Relaxed structures from a DFT study of these cases:
- the Al-F pair (Al on Ru's site and F off-centre on a vacant Ru site) in Ru (P63/mmc); 96-site supercell
- Al on Ru's site in Ru (P63/mmc); 96-site supercell
- F off-centre on a vacant Ru site in Ru (P63/mmc); 96-site supercell

They can include metastable forms, forms that only their symmetry keeps from distorting, and reference structures, such as a clean host or a free molecule. Many lattices were held, and may come from another functional. Learned potentials proposed many of the starting structures, and made any amorphous part.

A supercell with F in place of Ru (1 F and 95 Ru atoms), relaxed in r2SCAN:
96
Lattice="10.8325 0 0 -5.4162 9.3812 0 0 0 12.8055" pbc="T T T"
F 0 1.564 1.067
Ru 2.748 1.558 1.067
Ru 5.416 1.557 1.067
Ru 8.084 1.558 1.067
Ru -1.37 3.946 1.067
Ru 1.37 3.946 1.067
Ru 4.064 3.91 1.067
Ru 6.769 3.91 1.067
Ru -2.702 6.258 1.067
Ru 0 6.259 1.067
Ru 2.702 6.258 1.067
Ru 5.416 6.253 1.067
Ru -4.038 8.567 1.067
Ru -1.35 8.597 1.067
Ru 1.35 8.597 1.067
Ru 4.038 8.567 1.067
Ru 1.343 0.788 3.216
Ru 4.069 0.78 3.207
Ru 6.764 0.78 3.207
Ru 9.489 0.788 3.216
Ru 0 3.115 3.216
Ru 2.699 3.122 3.184
Ru 5.416 3.129 3.207
Ru 8.133 3.122 3.184
Ru -1.356 5.479 3.207
Ru 1.356 5.479 3.207
Ru 4.063 5.472 3.207
Ru 6.769 5.472 3.207
Ru -2.704 7.813 3.207
Ru 0 7.818 3.209
Ru 2.704 7.813 3.207
Ru 5.416 7.828 3.184
Ru 0 1.564 5.339
Ru 2.705 1.56 5.326
Ru 5.416 1.565 5.342
Ru 8.127 1.56 5.326
Ru -1.35 3.908 5.326
Ru 1.35 3.908 5.326
Ru 4.058 3.907 5.335
Ru 6.774 3.907 5.335
Ru -2.71 6.253 5.342
Ru 0 6.253 5.335
Ru 2.71 6.253 5.342
Ru 5.416 6.258 5.335
Ru -4.061 8.604 5.326
Ru -1.355 8.6 5.335
Ru 1.355 8.6 5.335
Ru 4.061 8.604 5.326
Ru 1.357 0.78 7.47
Ru 4.06 0.783 7.47
Ru 6.772 0.783 7.47
Ru 9.476 0.78 7.47
Ru 0 3.13 7.47
Ru 2.704 3.125 7.47
Ru 5.416 3.128 7.47
Ru 8.129 3.125 7.47
Ru -1.354 5.47 7.47
Ru 1.354 5.47 7.47
Ru 4.063 5.472 7.47
Ru 6.769 5.472 7.47
Ru -2.71 7.819 7.47
Ru 0 7.818 7.47
Ru 2.71 7.819 7.47
Ru 5.416 7.823 7.47
Ru 0 1.564 9.601
Ru 2.705 1.56 9.614
Ru 5.416 1.565 9.598
Ru 8.127 1.56 9.614
Ru -1.35 3.908 9.614
Ru 1.35 3.908 9.614
Ru 4.058 3.907 9.605
Ru 6.774 3.907 9.605
Ru -2.71 6.253 9.598
Ru 0 6.253 9.604
Ru 2.71 6.253 9.598
Ru 5.416 6.258 9.605
Ru -4.061 8.604 9.614
Ru -1.355 8.6 9.604
Ru 1.355 8.6 9.604
Ru 4.061 8.604 9.614
Ru 1.343 0.788 11.724
Ru 4.069 0.78 11.733
Ru 6.764 0.78 11.733
Ru 9.489 0.788 11.724
Ru 0 3.115 11.724
Ru 5.416 3.129 11.733
Ru -1.356 5.479 11.733
Ru 1.356 5.479 11.733
Ru 4.063 5.472 11.733
Ru 6.769 5.472 11.733
Ru -2.704 7.813 11.733
Ru 0 7.818 11.731
Ru 2.704 7.813 11.733
Ru 2.699 3.122 11.756
Ru 8.133 3.122 11.756
Ru 5.416 7.828 11.756

A supercell with F in place of Ru (1 F and 95 Ru atoms), relaxed in r2SCAN:
96
Lattice="10.8325 0 0 -5.4162 9.3812 0 0 0 12.8055" pbc="T T T"
Ru 2.752 1.56 1.054
Ru 5.416 1.557 1.071
Ru 8.08 1.56 1.054
Ru -1.374 3.949 1.054
Ru 1.374 3.949 1.054
Ru 4.062 3.909 1.065
Ru 6.771 3.909 1.065
Ru -2.703 6.257 1.071
Ru 0 6.256 1.063
Ru 2.703 6.257 1.071
Ru 5.416 6.254 1.065
Ru -4.037 8.563 1.054
Ru -1.352 8.599 1.063
Ru 1.352 8.599 1.063
Ru 4.037 8.563 1.054
F 0 1.564 1.789
Ru 1.403 0.754 3.212
Ru 4.062 0.78 3.204
Ru 6.771 0.78 3.204
Ru 9.43 0.754 3.212
Ru 2.707 3.126 3.19
Ru 5.416 3.129 3.207
Ru 8.126 3.126 3.19
Ru 0 3.183 3.212
Ru -1.352 5.473 3.204
Ru 1.352 5.473 3.204
Ru 4.063 5.472 3.207
Ru 6.769 5.472 3.207
Ru -2.707 7.819 3.204
Ru 0 7.818 3.207
Ru 2.707 7.819 3.204
Ru 5.416 7.819 3.19
Ru 0 1.564 5.339
Ru 2.708 1.559 5.329
Ru 5.416 1.564 5.34
Ru 8.125 1.559 5.329
Ru -1.35 3.911 5.329
Ru 1.35 3.911 5.329
Ru 4.059 3.907 5.337
Ru 6.774 3.907 5.337
Ru -2.709 6.254 5.34
Ru 0 6.256 5.34
Ru 2.709 6.254 5.34
Ru 5.416 6.258 5.337
Ru -4.059 8.602 5.329
Ru -1.353 8.599 5.34
Ru 1.353 8.599 5.34
Ru 4.059 8.602 5.329
Ru 1.354 0.782 7.471
Ru 4.059 0.783 7.468
Ru 6.773 0.783 7.468
Ru 9.478 0.782 7.471
Ru 0 3.127 7.471
Ru 2.705 3.125 7.48
Ru 5.416 3.129 7.469
Ru 8.127 3.125 7.48
Ru -1.354 5.469 7.468
Ru 1.354 5.469 7.468
Ru 4.064 5.472 7.469
Ru 6.769 5.472 7.469
Ru -2.711 7.819 7.468
Ru 0 7.818 7.472
Ru 2.711 7.819 7.468
Ru 5.416 7.821 7.48
Ru 0 1.564 9.621
Ru 2.703 1.559 9.612
Ru 5.416 1.566 9.598
Ru 8.129 1.559 9.612
Ru -1.347 3.907 9.612
Ru 1.347 3.907 9.612
Ru 4.06 3.908 9.607
Ru 6.772 3.908 9.607
Ru -2.71 6.253 9.598
Ru 0 6.252 9.604
Ru 2.71 6.253 9.598
Ru 5.416 6.256 9.607
Ru -4.06 8.606 9.612
Ru -1.356 8.6 9.604
Ru 1.356 8.6 9.604
Ru 4.06 8.606 9.612
Ru 1.335 0.793 11.743
Ru 4.069 0.78 11.732
Ru 6.763 0.78 11.732
Ru 9.497 0.793 11.743
Ru 0 3.105 11.743
Ru 2.701 3.123 11.75
Ru 5.416 3.128 11.733
Ru 8.131 3.123 11.75
Ru -1.356 5.48 11.732
Ru 1.356 5.48 11.732
Ru 4.063 5.472 11.733
Ru 6.77 5.472 11.733
Ru -2.703 7.812 11.732
Ru 0 7.818 11.732
Ru 2.703 7.812 11.732
Ru 5.416 7.825 11.75

A supercell with interstitial F (1 F and 96 Ru atoms), relaxed in r2SCAN:
97
Lattice="10.8325 0 0 -5.4162 9.3812 0 0 0 12.8055" pbc="T T T"
Ru 5.174 1.424 0.95
Ru 8.366 1.424 0.95
Ru 6.77 4.188 0.95
Ru 0.011 1.553 1.066
Ru 2.697 1.553 1.066
Ru -1.351 3.91 1.062
Ru 1.354 3.901 1.071
Ru 4.059 3.91 1.062
Ru -2.712 6.27 1.066
Ru -0.007 6.258 1.071
Ru 2.715 6.258 1.071
Ru 5.42 6.27 1.066
Ru -4.062 8.599 1.065
Ru -1.369 8.595 1.066
Ru 1.354 8.596 1.062
Ru 4.077 8.595 1.066
F 6.77 2.345 1.699
Ru 1.354 0.783 3.206
Ru 4.055 0.778 3.227
Ru 9.485 0.778 3.227
Ru -0.003 3.132 3.209
Ru 2.711 3.132 3.209
Ru -1.351 5.467 3.209
Ru 1.354 5.472 3.195
Ru 4.059 5.467 3.209
Ru 6.77 5.481 3.227
Ru -2.707 7.817 3.206
Ru 0.006 7.818 3.209
Ru 2.702 7.818 3.209
Ru 5.415 7.817 3.206
Ru 6.77 0.692 3.328
Ru 5.339 3.172 3.328
Ru 8.202 3.172 3.328
Ru 0.006 1.561 5.342
Ru 2.702 1.561 5.342
Ru 1.354 3.912 5.337
Ru -2.708 6.26 5.342
Ru 0.003 6.252 5.337
Ru 2.705 6.252 5.337
Ru 5.416 6.26 5.342
Ru -4.062 8.599 5.33
Ru -1.359 8.596 5.342
Ru 4.067 8.596 5.342
Ru 5.403 1.556 5.359
Ru 8.137 1.556 5.359
Ru -1.34 3.917 5.354
Ru 4.048 3.917 5.354
Ru 6.77 3.924 5.359
Ru 1.354 8.583 5.354
Ru 1.354 0.778 7.471
Ru 4.059 0.78 7.47
Ru 6.77 0.779 7.482
Ru 9.482 0.78 7.47
Ru 0.001 3.131 7.466
Ru 2.707 3.131 7.466
Ru 5.414 3.129 7.482
Ru 8.127 3.129 7.482
Ru -1.35 5.471 7.466
Ru 1.354 5.472 7.47
Ru 4.058 5.471 7.466
Ru 6.77 5.476 7.47
Ru -2.711 7.82 7.471
Ru 0.003 7.814 7.466
Ru 2.705 7.814 7.466
Ru 5.42 7.82 7.471
Ru 0.01 1.569 9.596
Ru 2.698 1.569 9.596
Ru 5.415 1.563 9.604
Ru 8.125 1.563 9.604
Ru -1.353 3.91 9.612
Ru 1.354 3.915 9.601
Ru 4.061 3.91 9.612
Ru 6.77 3.91 9.604
Ru -2.699 6.26 9.596
Ru 0.005 6.251 9.601
Ru 2.703 6.251 9.601
Ru 5.407 6.26 9.596
Ru -4.062 8.599 9.596
Ru -1.355 8.588 9.596
Ru 1.354 8.598 9.612
Ru 4.063 8.588 9.596
Ru 1.354 0.778 11.723
Ru 4.028 0.762 11.672
Ru 6.77 0.77 11.732
Ru 9.513 0.762 11.672
Ru 0.003 3.131 11.733
Ru 2.705 3.131 11.733
Ru 5.406 3.133 11.732
Ru 8.135 3.133 11.732
Ru -1.349 5.473 11.733
Ru 4.058 5.473 11.733
Ru 6.77 5.512 11.672
Ru -2.711 7.819 11.723
Ru 0.002 7.813 11.733
Ru 2.707 7.813 11.733
Ru 5.419 7.819 11.723
Ru 1.354 5.472 11.751

A supercell with interstitial F (1 F and 96 Ru atoms), relaxed in r2SCAN:
97
Lattice="10.8325 0 0 -5.4162 9.3812 0 0 0 12.8055" pbc="T T T"
Ru -0.006 1.567 1.069
Ru 2.714 1.567 1.069
Ru 5.428 1.568 1.059
Ru 8.113 1.568 1.059
Ru -1.364 3.917 1.059
Ru 1.354 3.918 1.063
Ru 4.072 3.917 1.059
Ru 6.77 3.909 1.056
Ru -2.706 6.242 1.059
Ru 5.414 6.242 1.059
Ru 0.002 6.255 1.065
Ru 2.706 6.255 1.065
Ru -4.062 8.593 1.069
Ru -1.346 8.595 1.063
Ru 1.354 8.597 1.065
Ru 4.054 8.595 1.063
Ru 1.354 0.782 3.19
Ru 4.097 0.769 3.153
Ru 6.77 0.779 3.194
Ru 9.444 0.769 3.153
Ru 5.426 3.133 3.192
Ru 8.115 3.133 3.192
Ru -0.006 3.164 3.153
Ru 2.714 3.164 3.153
Ru -1.352 5.474 3.194
Ru 1.354 5.474 3.195
Ru 4.06 5.474 3.194
Ru 6.77 5.461 3.192
Ru -2.679 7.794 3.153
Ru 0.001 7.817 3.195
Ru 2.707 7.817 3.195
Ru 5.388 7.794 3.153
Ru -0.218 1.69 5.196
Ru 2.926 1.69 5.196
Ru -4.062 8.347 5.196
Ru 5.428 1.554 5.328
Ru 8.112 1.554 5.328
Ru -1.352 3.924 5.328
Ru 1.354 3.894 5.332
Ru 4.06 3.924 5.328
Ru 6.77 3.909 5.341
Ru -2.694 6.248 5.328
Ru 5.402 6.248 5.328
Ru -0.005 6.251 5.336
Ru 2.713 6.251 5.336
Ru -1.367 8.607 5.332
Ru 1.354 8.605 5.336
Ru 4.075 8.607 5.332
F 1.354 0.782 5.987
Ru 4.06 0.794 7.491
Ru 6.77 0.786 7.466
Ru 9.481 0.794 7.491
Ru -0.009 3.119 7.491
Ru 2.717 3.119 7.491
Ru 5.411 3.124 7.469
Ru 8.129 3.124 7.469
Ru -1.358 5.47 7.466
Ru 1.354 5.466 7.464
Ru 4.066 5.47 7.466
Ru 6.77 5.478 7.469
Ru -2.72 7.814 7.491
Ru -0.005 7.821 7.464
Ru 2.713 7.821 7.464
Ru 5.428 7.814 7.491
Ru 1.354 0.782 7.917
Ru 5.419 1.561 9.607
Ru 8.122 1.561 9.607
Ru -1.353 3.913 9.607
Ru 1.354 3.915 9.613
Ru 4.061 3.913 9.607
Ru 6.77 3.909 9.593
Ru -2.704 6.253 9.607
Ru 0.001 6.255 9.595
Ru 2.707 6.255 9.595
Ru 5.412 6.253 9.607
Ru -1.348 8.596 9.613
Ru 1.354 8.598 9.595
Ru 4.056 8.596 9.613
Ru -0.073 1.606 9.702
Ru 2.781 1.606 9.702
Ru -4.062 8.515 9.702
Ru 6.77 0.778 11.736
Ru 5.419 3.129 11.728
Ru 8.122 3.129 11.728
Ru -1.351 5.474 11.736
Ru 1.354 5.477 11.738
Ru 4.059 5.474 11.736
Ru 6.77 5.469 11.728
Ru 0.004 7.815 11.738
Ru 2.704 7.815 11.738
Ru 1.354 0.782 11.761
Ru 4.079 0.775 11.755
Ru 9.462 0.775 11.755
Ru -0.002 3.145 11.755
Ru 2.71 3.145 11.755
Ru -2.694 7.807 11.755
Ru 5.402 7.807 11.755

A supercell with Al in place of Ru and F in place of Ru (1 Al, 1 F and 94 Ru atoms), relaxed in r2SCAN:
96
Lattice="10.8325 0 0 -5.4162 9.3812 0 0 0 12.8055" pbc="T T T"
Al -0.087 1.614 1.092
Ru 2.785 1.596 1.08
Ru 5.423 1.56 1.068
Ru 8.1 1.572 1.071
Ru -1.373 3.926 1.071
Ru 1.374 3.92 1.051
Ru 4.061 3.906 1.072
Ru 6.777 3.905 1.072
Ru 0.002 6.247 1.072
Ru -2.702 6.25 1.068
Ru 2.706 6.255 1.073
Ru 5.418 6.257 1.072
Ru -4.051 8.516 1.08
Ru -1.356 8.601 1.055
Ru 1.361 8.602 1.072
Ru 4.063 8.576 1.051
Ru 1.355 0.781 3.206
Ru 4.066 0.786 3.196
Ru 6.771 0.781 3.209
Ru 9.474 0.774 3.227
Ru 0.005 3.135 3.227
Ru 2.706 3.13 3.202
Ru 5.42 3.126 3.206
Ru 8.129 3.124 3.201
Ru -1.354 5.472 3.209
Ru 1.358 5.469 3.205
Ru 4.062 5.473 3.208
Ru 6.773 5.47 3.206
Ru -2.71 7.812 3.196
Ru -0.003 7.819 3.202
Ru 2.713 7.816 3.205
Ru 5.413 7.818 3.202
Ru 0.004 1.561 5.317
Ru 2.71 1.565 5.337
Ru 5.414 1.562 5.338
Ru 8.119 1.566 5.341
Ru -1.359 3.913 5.341
Ru 4.059 3.906 5.332
Ru 6.774 3.907 5.335
Ru -2.708 6.257 5.338
Ru 0 6.255 5.334
Ru 2.706 6.256 5.34
Ru 5.417 6.258 5.332
Ru -4.063 8.597 5.337
Ru -1.359 8.603 5.345
Ru 1.353 8.599 5.334
Ru 1.36 3.911 5.351
Ru 4.063 8.594 5.351
Ru 1.351 0.783 7.483
Ru 4.054 0.788 7.481
Ru 6.766 0.779 7.467
Ru 9.482 0.784 7.473
Ru 0 3.123 7.473
Ru 2.705 3.119 7.472
Ru 5.414 3.127 7.47
Ru 8.124 3.127 7.473
Ru -1.354 5.478 7.467
Ru 1.353 5.473 7.475
Ru 4.06 5.474 7.462
Ru 6.769 5.474 7.47
Ru -2.717 7.821 7.481
Ru -0.004 7.82 7.474
Ru 2.707 7.818 7.475
Ru 5.421 7.824 7.472
Ru 0.014 1.555 9.606
Ru 2.682 1.552 9.619
Ru 5.419 1.566 9.598
Ru 8.107 1.569 9.59
Ru -1.368 3.921 9.59
Ru 1.36 3.905 9.61
Ru 4.065 3.915 9.596
Ru 6.771 3.908 9.602
Ru 5.412 6.249 9.596
Ru -2.709 6.25 9.598
Ru 0 6.257 9.602
Ru 2.708 6.254 9.597
Ru -4.065 8.628 9.619
Ru -1.362 8.604 9.618
Ru 1.352 8.599 9.602
Ru 4.068 8.596 9.61
Ru 4.084 0.782 11.726
Ru 6.772 0.787 11.736
Ru 9.432 0.783 11.689
Ru 5.417 3.129 11.733
Ru 8.124 3.127 11.739
Ru -0.024 3.166 11.689
Ru 2.736 3.159 11.729
Ru -1.358 5.468 11.736
Ru 1.357 5.476 11.733
Ru 4.066 5.47 11.739
Ru 6.769 5.47 11.733
Ru -2.697 7.799 11.726
Ru -0.001 7.818 11.738
Ru 2.707 7.814 11.733
Ru 5.402 7.778 11.729
F 1.104 0.926 12.65

A supercell with Al in place of Ru and F in place of Ru (1 Al, 1 F and 94 Ru atoms), relaxed in r2SCAN:
96
Lattice="10.8325 0 0 -5.4162 9.3812 0 0 0 12.8055" pbc="T T T"
Ru 2.716 1.55 1.065
Al 0.021 1.551 1.113
Ru 5.424 1.562 1.063
Ru 8.1 1.574 1.056
Ru -1.375 3.924 1.056
Ru 1.366 3.909 1.081
Ru 4.065 3.913 1.059
Ru 6.775 3.906 1.062
Ru -2.703 6.248 1.063
Ru 0.004 6.247 1.06
Ru 5.414 6.25 1.059
Ru 2.706 6.255 1.063
Ru -4.046 8.599 1.065
Ru -1.362 8.604 1.079
Ru 1.362 8.6 1.06
Ru 4.068 8.589 1.081
Ru 4.112 0.78 3.192
Ru 6.773 0.789 3.206
Ru 9.43 0.789 3.22
Ru 5.415 3.129 3.201
Ru 8.125 3.127 3.197
Ru -0.031 3.165 3.22
Ru 2.74 3.166 3.188
Ru -1.359 5.466 3.206
Ru 1.358 5.475 3.203
Ru 4.068 5.469 3.207
Ru 6.768 5.472 3.201
Ru -2.682 7.775 3.192
Ru 0.002 7.816 3.199
Ru 2.708 7.813 3.203
Ru 5.399 7.77 3.188
F 1.36 0.778 3.899
Ru 2.754 1.59 5.339
Ru 5.417 1.566 5.343
Ru 8.115 1.569 5.349
Ru -1.363 3.914 5.349
Ru 1.357 3.906 5.321
Ru 4.059 3.907 5.342
Ru 6.771 3.909 5.337
Ru -2.71 6.252 5.343
Ru 0.002 6.256 5.339
Ru 2.709 6.254 5.344
Ru 5.416 6.258 5.342
Ru -4.062 8.546 5.339
Ru -1.353 8.599 5.322
Ru 1.353 8.597 5.339
Ru 4.066 8.598 5.321
Ru -0.05 1.592 5.358
Ru 1.353 0.783 7.467
Ru 4.06 0.786 7.46
Ru 6.768 0.781 7.474
Ru 9.476 0.783 7.468
Ru -0.002 3.129 7.468
Ru 2.708 3.124 7.473
Ru 5.418 3.128 7.475
Ru 8.123 3.128 7.472
Ru -1.354 5.475 7.474
Ru 1.354 5.47 7.468
Ru 4.062 5.473 7.476
Ru 6.77 5.471 7.475
Ru -2.713 7.817 7.46
Ru -0.003 7.82 7.472
Ru 2.71 7.819 7.468
Ru 5.419 7.819 7.473
Ru 0.001 1.563 9.619
Ru 2.714 1.566 9.598
Ru 5.413 1.561 9.601
Ru 8.122 1.564 9.601
Ru -1.356 3.911 9.601
Ru 1.359 3.91 9.602
Ru 4.058 3.905 9.607
Ru 6.773 3.907 9.608
Ru -2.708 6.258 9.601
Ru 0.002 6.255 9.605
Ru 2.706 6.256 9.599
Ru 5.417 6.26 9.607
Ru -4.062 8.593 9.598
Ru -1.357 8.601 9.617
Ru 1.354 8.598 9.605
Ru 4.063 8.595 9.602
Ru 1.352 0.783 11.718
Ru 4.058 0.786 11.744
Ru 6.768 0.78 11.731
Ru 9.48 0.787 11.72
Ru -0.004 3.123 11.72
Ru 5.415 3.125 11.738
Ru 8.125 3.127 11.737
Ru -1.354 5.475 11.731
Ru 1.359 5.469 11.739
Ru 4.059 5.474 11.732
Ru 6.771 5.474 11.738
Ru -2.714 7.82 11.744
Ru 0 7.818 11.744
Ru 2.714 7.815 11.739
Ru 2.706 3.121 11.752
Ru 5.421 7.823 11.752

A supercell with Al in place of Ru and F in place of Ru (1 Al, 1 F and 94 Ru atoms), relaxed in r2SCAN:
96
Lattice="10.8325 0 0 -5.4162 9.3812 0 0 0 12.8055" pbc="T T T"
Ru 8.112 1.528 1.067
Al 0.007 1.559 1.074
Ru 2.728 1.572 1.063
Ru 5.42 1.56 1.08
Ru -1.329 3.937 1.067
Ru 1.37 3.923 1.062
Ru 4.056 3.907 1.065
Ru 6.727 3.934 1.051
Ru 0.002 6.25 1.064
Ru -2.703 6.252 1.08
Ru 2.704 6.256 1.062
Ru 5.414 6.26 1.065
Ru -4.059 8.578 1.063
Ru -1.359 8.602 1.061
Ru 1.359 8.6 1.064
Ru 4.058 8.579 1.062
F 8.103 3.139 2.495
Ru 6.754 0.745 3.218
Ru 9.502 0.73 3.241
Ru 1.351 0.784 3.223
Ru 4.063 0.782 3.204
Ru 0.056 3.132 3.241
Ru 2.706 3.136 3.198
Ru 5.372 3.13 3.215
Ru -1.331 5.505 3.218
Ru 1.357 5.473 3.206
Ru 4.061 5.473 3.207
Ru 6.746 5.509 3.215
Ru -2.708 7.817 3.204
Ru 0.003 7.816 3.198
Ru 2.709 7.815 3.206
Ru 5.408 7.815 3.198
Ru -0.006 1.567 5.317
Ru 2.711 1.565 5.343
Ru 5.422 1.568 5.328
Ru 8.118 1.588 5.329
Ru -1.379 3.902 5.329
Ru 1.365 3.917 5.346
Ru 4.051 3.91 5.342
Ru 6.792 3.896 5.329
Ru -2.709 6.247 5.328
Ru 0.005 6.262 5.34
Ru 2.707 6.255 5.344
Ru 5.41 6.263 5.342
Ru -4.062 8.596 5.343
Ru -1.356 8.601 5.339
Ru 1.35 8.591 5.34
Ru 4.061 8.586 5.346
Ru 1.352 0.783 7.468
Ru 4.066 0.783 7.467
Ru 6.776 0.783 7.461
Ru 9.472 0.785 7.464
Ru -0.006 3.131 7.464
Ru 2.705 3.124 7.475
Ru 5.421 3.133 7.462
Ru 8.126 3.126 7.454
Ru -1.353 5.467 7.461
Ru 1.352 5.474 7.471
Ru 4.063 5.472 7.47
Ru 6.768 5.466 7.462
Ru -2.707 7.814 7.467
Ru -0.003 7.82 7.476
Ru 2.706 7.818 7.471
Ru 5.418 7.822 7.475
Ru -0.001 1.564 9.611
Ru 2.714 1.564 9.601
Ru 5.42 1.564 9.591
Ru 8.118 1.566 9.599
Ru -1.359 3.913 9.599
Ru 1.355 3.911 9.603
Ru 4.061 3.906 9.607
Ru 6.772 3.908 9.603
Ru -2.707 6.251 9.591
Ru -0.003 6.252 9.609
Ru 2.708 6.254 9.599
Ru 5.418 6.256 9.607
Ru -4.06 8.594 9.601
Ru -1.355 8.6 9.608
Ru 1.354 8.603 9.609
Ru 4.061 8.598 9.603
Ru 1.354 0.782 11.715
Ru 4.066 0.785 11.735
Ru 6.777 0.781 11.748
Ru 9.473 0.781 11.72
Ru -0.003 3.132 11.72
Ru 2.709 3.125 11.735
Ru 5.417 3.131 11.744
Ru 8.125 3.127 11.729
Ru -1.35 5.467 11.748
Ru 1.357 5.474 11.732
Ru 4.061 5.473 11.733
Ru 6.767 5.469 11.744
Ru -2.709 7.812 11.735
Ru 0 7.818 11.736
Ru 2.709 7.815 11.732
Ru 5.418 7.818 11.735

A supercell with Al in place of Ru and F in place of Ru (1 Al, 1 F and 94 Ru atoms), relaxed in r2SCAN:
96
Lattice="10.8325 0 0 -5.4162 9.3812 0 0 0 12.8055" pbc="T T T"
Al 0 1.564 1.045
Ru 2.729 1.57 1.077
Ru 5.416 1.56 1.066
Ru 8.103 1.57 1.077
Ru -1.371 3.924 1.077
Ru 1.371 3.924 1.077
Ru 4.055 3.904 1.064
Ru 6.778 3.904 1.064
Ru -2.705 6.256 1.066
Ru 0 6.253 1.062
Ru 2.705 6.256 1.066
Ru 5.416 6.263 1.064
Ru -4.058 8.578 1.077
Ru -1.355 8.6 1.062
Ru 1.355 8.6 1.062
Ru 4.058 8.578 1.077
Ru 1.367 0.774 3.212
Ru 4.063 0.778 3.2
Ru 6.769 0.778 3.2
Ru 9.465 0.774 3.212
Ru 0 3.142 3.212
Ru 2.713 3.13 3.211
Ru 5.416 3.13 3.196
Ru 8.12 3.13 3.211
Ru -1.352 5.475 3.2
Ru 1.352 5.475 3.2
Ru 4.064 5.471 3.196
Ru 6.768 5.471 3.196
Ru -2.705 7.818 3.2
Ru 0 7.818 3.199
Ru 2.705 7.818 3.2
Ru 5.416 7.812 3.211
F 0 1.564 4.648
Ru 2.758 1.565 5.348
Ru 5.416 1.558 5.335
Ru 8.074 1.565 5.348
Ru 4.06 3.907 5.336
Ru 6.773 3.907 5.336
Ru -1.381 3.951 5.348
Ru 1.381 3.951 5.348
Ru -2.703 6.257 5.335
Ru 0 6.256 5.338
Ru 2.703 6.257 5.335
Ru 5.416 6.257 5.336
Ru -4.039 8.555 5.348
Ru -1.353 8.599 5.338
Ru 1.353 8.599 5.338
Ru 4.039 8.555 5.348
Ru 1.335 0.793 7.466
Ru 4.071 0.779 7.475
Ru 6.761 0.779 7.475
Ru 9.498 0.793 7.466
Ru 0 3.105 7.466
Ru 2.7 3.122 7.464
Ru 5.416 3.128 7.476
Ru 8.133 3.122 7.464
Ru -1.357 5.481 7.475
Ru 1.357 5.481 7.475
Ru 4.063 5.472 7.476
Ru 6.77 5.472 7.476
Ru -2.701 7.811 7.475
Ru 0 7.818 7.475
Ru 2.701 7.811 7.475
Ru 5.416 7.827 7.464
Ru 0 1.564 9.598
Ru 2.709 1.56 9.591
Ru 5.416 1.565 9.607
Ru 8.123 1.56 9.591
Ru -1.352 3.911 9.591
Ru 1.352 3.911 9.591
Ru 4.058 3.907 9.603
Ru 6.774 3.907 9.603
Ru -2.709 6.254 9.607
Ru 0 6.254 9.608
Ru 2.709 6.254 9.607
Ru 5.416 6.259 9.603
Ru -4.059 8.6 9.591
Ru -1.355 8.6 9.608
Ru 1.355 8.6 9.608
Ru 4.059 8.6 9.591
Ru 1.356 0.781 11.712
Ru 4.059 0.785 11.739
Ru 6.773 0.785 11.739
Ru 9.477 0.781 11.712
Ru 0 3.129 11.712
Ru 2.704 3.125 11.73
Ru 5.416 3.128 11.737
Ru 8.129 3.125 11.73
Ru -1.355 5.468 11.739
Ru 1.355 5.468 11.739
Ru 4.063 5.472 11.737
Ru 6.77 5.472 11.737
Ru -2.712 7.819 11.739
Ru 0 7.818 11.737
Ru 2.712 7.819 11.739
Ru 5.416 7.823 11.73

A supercell with Al in place of Ru and F in place of Ru (1 Al, 1 F and 94 Ru atoms), relaxed in r2SCAN:
96
Lattice="10.8325 0 0 -5.4162 9.3812 0 0 0 12.8055" pbc="T T T"
F 9.886 0.211 1.067
Ru 2.728 1.578 1.067
Ru 5.411 1.559 1.067
Ru 8.009 1.625 1.067
Al 0.133 1.686 1.067
Ru -1.372 3.906 1.067
Ru 4.056 3.909 1.067
Ru 6.777 3.918 1.067
Ru 1.403 3.975 1.067
Ru -0.001 6.249 1.067
Ru -2.699 6.26 1.067
Ru 2.709 6.271 1.067
Ru 5.407 6.272 1.067
Ru -4.023 8.544 1.067
Ru -1.362 8.599 1.067
Ru 1.348 8.599 1.067
Ru 1.357 0.765 3.223
Ru 4.055 0.786 3.209
Ru 6.764 0.772 3.203
Ru 0.006 3.129 3.222
Ru 2.709 3.125 3.205
Ru 5.414 3.129 3.209
Ru 8.12 3.134 3.211
Ru -1.355 5.464 3.205
Ru 1.354 5.475 3.209
Ru 4.063 5.479 3.188
Ru 6.771 5.474 3.203
Ru -2.696 7.813 3.216
Ru -0.004 7.816 3.203
Ru 2.737 7.828 3.203
Ru 5.403 7.813 3.226
Ru 9.451 0.764 3.277
Ru 0 1.563 5.323
Ru 2.71 1.564 5.346
Ru 5.417 1.56 5.339
Ru 8.118 1.566 5.331
Ru -1.356 3.909 5.337
Ru 1.363 3.913 5.345
Ru 4.061 3.91 5.332
Ru 6.774 3.908 5.339
Ru -2.707 6.251 5.336
Ru 0.001 6.253 5.333
Ru 2.707 6.257 5.33
Ru 5.418 6.259 5.329
Ru -4.058 8.59 5.338
Ru -1.35 8.601 5.339
Ru 1.358 8.595 5.327
Ru 4.062 8.588 5.341
Ru 1.351 0.774 7.47
Ru 4.065 0.781 7.47
Ru 6.772 0.777 7.47
Ru 9.48 0.783 7.47
Ru 0.001 3.123 7.47
Ru 2.709 3.126 7.47
Ru 5.419 3.125 7.47
Ru 8.13 3.124 7.47
Ru -1.352 5.472 7.47
Ru 1.356 5.475 7.47
Ru 4.062 5.473 7.47
Ru 6.77 5.47 7.47
Ru -2.704 7.812 7.47
Ru 0.003 7.815 7.47
Ru 2.709 7.813 7.47
Ru 5.421 7.816 7.47
Ru 0 1.563 9.617
Ru 2.71 1.564 9.594
Ru 5.417 1.56 9.601
Ru 8.118 1.566 9.609
Ru -1.356 3.909 9.602
Ru 1.363 3.913 9.594
Ru 4.061 3.91 9.608
Ru 6.774 3.908 9.6
Ru -2.707 6.251 9.604
Ru 0.001 6.253 9.607
Ru 2.707 6.257 9.61
Ru 5.418 6.259 9.611
Ru -4.058 8.59 9.602
Ru -1.35 8.601 9.601
Ru 1.358 8.595 9.613
Ru 4.062 8.588 9.598
Ru 1.357 0.765 11.717
Ru 4.055 0.786 11.731
Ru 6.764 0.772 11.737
Ru 9.451 0.764 11.662
Ru 0.006 3.129 11.717
Ru 2.709 3.125 11.735
Ru 5.414 3.129 11.731
Ru 8.12 3.134 11.728
Ru -1.355 5.464 11.735
Ru 1.354 5.475 11.731
Ru 6.771 5.474 11.737
Ru -2.696 7.813 11.724
Ru -0.004 7.816 11.737
Ru 2.737 7.828 11.737
Ru 5.403 7.813 11.714
Ru 4.063 5.479 11.752
